A ruthenium substitutional on magnesium in Zn₃MgSe₄ (#215) (an ordered alloy) was studied in HSE, where its distance from the Ru atom to its nearest neighbour, Se (charge -1) equals 2.51 Å and its displacement of the Ru atom from the lattice site (charge -1) equals 0.00 Å.